Simulation summary

| compound | symmetry | method | Eg(rock salt) − Eg(starting phase) at the DFT level [eV] | ΔV/V0 (original phase → B1) [%] |
|---|---|---|---|---|
| wurtzite LiBr | No. 186 | the relaxation of a second structure type (r2SCAN+rVV10) | 0.33 | -17.8 |
| cubic GaAs | - | the relaxation of a second structure type (r2SCAN) | -0.96 | -16.8 |